## Zr6Sb2N [C2/m]
r2SCAN results
real part of the dielectric function at 633 nm: 2.3
ε″(633 nm): 22

## Ta<sub>3</sub>Rh<sub>2</sub>Pt<sub>3</sub> [Immm, #71]
r2SCAN results
real part of the dielectric function at 633 nm: 7.0
ε″(633 nm): 32

## Ni<sub>8</sub>Si<sub>2</sub>P [Immm, #71]
r2SCAN results
real part of the dielectric function at 633 nm: -6.3
ε″(633 nm): 19

## Ca<sub>2</sub>RhCu<sub>2</sub> [Immm, #71]
r2SCAN results
real part of the dielectric function at 633 nm: -3.4
ε″(633 nm): 15